Simulation summary

HfO2 (Pca21), Sc on Hf's site next to Si on Hf's site, charge 0, spin 1/2, about C1 symmetry, nucleus: Hf with 7 O at 2.03 to 2.29 Å, 4.77 Å from the atom with the most spin
functional: hybrid DFT (HSE06)
remark: a lower, rearranged state exists; the electron may be partly the host's own; the isotropic part lacks core polarization
A$_{iso}$(¹⁷⁷Hf): 1.78 MHz
axial part (A∥ − A$_{iso}$)/2 of the ¹⁷⁷Hf hyperfine tensor: 0.31 MHz

HfZrO4 (Pc), C on O's site next to La on Zr's site, polar orthorhombic phase, Hf and Zr in alternate (001) planes, charge 0, spin 1/2, on the O site with 1 Hf and 2 Zr at a mean 2.11 Å, about C1 symmetry, nucleus: Hf with 6 O at 1.99 to 2.28 Å and 1 C at 2.16 Å, 2.16 Å from the atom with the most spin
functional: PBEsol on HSE06 geometries
remark: the isotropic part lacks core polarization
A$_{iso}$(¹⁷⁷Hf): -11.8 MHz
axial part (A∥ − A$_{iso}$)/2 of the ¹⁷⁷Hf hyperfine tensor: 0.45 MHz